First-principles data

When trigonal SiSSe [P3m1, No. 156] is calculated with optB88-vdW, the volume is 20.4 Å³ per atom.